Computed values

1. a-In–Ga–Zn–O with cation ratio In:Ga:Zn = 2:2:1, O atom (bonded to 3 In; to 4 In without the defect; 3.84 Å from the defect) at interstitial H (charge +1; as a hydroxyl; nearest metals Ga at 2.4 Å, Zn at 2.5 Å, Ga at 2.5 Å, Ga at 2.8 Å and In at 2.9 Å): DFT-r2SCAN (remark: not checked against measurements; a learned potential made the glass; includes a lasting rearrangement of the glass; without the cell's charged background, about 0.2 eV higher per unit of positive charge; with the core hole its sign may differ) initial-state O 1s binding energy relative to the average for oxygen in the defect-free film -0.30 eV, initial-state O 1s core-level binding energy shift relative to the same atom in the defect-free structure -0.06 eV
2. amorphous InGaZnO4 of low density (5.53 g/cm³), O atom (bonded to 1 In and 2 Ga; 2.66 Å from the defect) at an O vacancy (charge +2; the missing O was bonded to 2 Ga and 2 Zn; nearest metals Zn at 2.1 Å, Ga at 2.3 Å, Ga at 2.4 Å, Zn at 2.4 Å and Ga at 2.9 Å): DFT-r2SCAN (remark: not checked against measurements; a learned potential made the glass; without the cell's charged background, about 0.2 eV higher per unit of positive charge; with the core hole its sign may differ) initial-state O 1s binding energy relative to the average for oxygen in the defect-free film 1.05 eV, initial-state O 1s core-level binding energy shift relative to the same atom in the defect-free structure 0.49 eV